Computed values

D019 CdMg3, geometry optimized at the r²SCAN level
functional: r²SCAN + Boltzmann transport with a constant relaxation time
remark: this method missed its lab check on Hall coefficients for a constant mean free path
low-field ordinary Hall constant at 295 K for a field applied along the a direction (positive if hole-like): 2.21 ×10⁻¹⁰ m³/C
low-field ordinary Hall coeff. (295 K, B ∥ c, n-type negative): 1.35 ×10⁻¹⁰ m³/C
orientationally averaged weak-field ordinary Hall coefficient at 295 K: 1.92 ×10⁻¹⁰ m³/C

gas-phase dissociative electron attachment e⁻ + BF3(NHMe2) → BF2(NHMe2)⁻ (as loosely held pieces) + F
functional: PBE0-D3(BJ)//ωB97X-D3(BJ)
remark: not checked against measurements
thermodynamic threshold (T = 0 K): 6.85 eV

P21/c-HfO2, in-plane cell vectors of the polar phase's (001) plane scaled by -1% biaxial strain, own orientation of lowest energy
functional: DFT (PBEsol)
remark: not checked against measurements
theoretical E_gap: 4.03 eV

In-Ga-Zn oxide (amorphous, 3:2:1 metal atomic ratio), O atom (bonded to 1 In, 1 Ga and 1 Zn; 2.80 Å from the defect) at interstitial H (charge -1; as a hydroxyl; nearest metals Zn at 2.3 Å, Ga at 2.5 Å, In at 2.7 Å, In at 2.7 Å and In at 2.7 Å)
functional: DFT (r2SCAN)
remark: not checked against measurements; a learned potential made the glass; it may ionize in a larger cell; metals trap two of the electrons, and in HSE06 such forms are almost never as stable as charge +1; includes a lasting rearrangement of the glass; without the cell's charged background, about 0.2 eV higher per unit of positive charge; with the core hole its sign may differ
ΔEB(O 1s, initial state) with respect to the pristine-film O average: -0.49 eV
change in the atom's initial-state O 1s binding energy on introducing the defect: -0.24 eV

cubic Cu in Fm-3m, #225, [100] tensile test at a constant confining pressure of 8 GPa, other stresses relaxed, stress and strain measured from the hydrostatically compressed state
functional: DFT (r2SCAN)
stiffness of the softest long-wavelength acoustic mode at a tensile strain of 7.5%: 4.2 GPa

gas-phase ion-pair formation e⁻ + AlMe2(SiMe3) → AlMe2⁺ + SiMe3⁻ + e⁻
functional: ωB97M-V//ωB97X-D3(BJ)
remark: not checked against measurements
thermodynamic threshold (T = 0 K): 8.10 eV

gas-phase reaction CuI → Cu + I
functional: a collision-limit estimate on ωB97M-V//PBE0-D3(BJ) with Lindemann falloff
remark: not checked against measurements
upper-limit log10 k (k in s⁻¹) at 300 °C with 100 Pa of N2 as bath gas: -17.5

SiCl4(ads) on TiSi(210) (Si-term., b < c < a)
functional: r²SCAN+rVV10//rev-vdW-DF2
remark: the same calculation in rev-vdW-DF2 missed its lab check
energy of adsorption (negative = exothermic): -0.58 eV
E_form (ref. HCl(g), SiH4(g), H2(g)): -3.90 eV

freestanding (110)-oriented ZrO2 thin film 8 cation layers thick, cut from the ferroelectric orthorhombic Pca2_1 phase, c as polar axis, peroxo groups on both surfaces from 3 additional O per 37 Å² on each
functional: r²SCAN+rVV10
remark: not checked against measurements
interlayer relaxation between cation layers 1 and 2 relative to the bulk (numbered from the surface, averaged over both faces): 0.1 %
interlayer relaxation between cation layers 2 and 3 relative to the bulk (numbered from the surface, averaged over both faces): -0.2 %
interlayer relaxation between cation layers 3 and 4 relative to the bulk (numbered from the surface, averaged over both faces): 0.2 %
interlayer relaxation between cation layers 4 and 5 relative to the bulk (numbered from the surface, averaged over both faces): -0.3 %

a 4-layer stack of InSe in AbbA BaaB AccA CaaC stacking, sites lettered from the bottom, anions in capitals
functional: DFT-LDA
remark: not checked against measurements
theoretical E_gap: 0.70 eV

the gas-phase reaction Ir(iPr-amd)(C2H4)2 → Ir(iPr-amd)(C2H4) + C2H4, iPr-amd: N,N'-diisopropylacetamidinato
functional: PBE0-D3(BJ)
shortest Ir-C distance to the leaving ligand in the reactant: 2.090 Å
maximum Ir–C bond distance to the dissociating ligand in the undissociated reactant: 2.109 Å
Wiberg-Mayer bond order to the leaving group (total): 1.22
Q_Bader(L), L = leaving ligand, reactant geometry: -0.16 e
electronic dissociation energy with fragments kept at their geometries in the reactant: 297 kJ mol⁻¹

In-Ga-Zn oxide (amorphous, 2:1:2 metal atomic ratio), O atom (bonded to 1 In, 1 Ga and 1 Zn; 3.85 Å from the defect) at interstitial H (charge -1; as a hydroxyl; nearest metals Ga at 2.3 Å, In at 2.4 Å, Zn at 2.7 Å, In at 2.7 Å and Zn at 2.8 Å)
functional: DFT (r2SCAN)
remark: such values missed their lab check; a learned potential made the glass; it may ionize in a larger cell; metals trap two of the electrons, and in HSE06 such forms are almost never as stable as charge +1
¹⁷O QCC (C_Q): 4.66 MHz
η (EFG): 0.28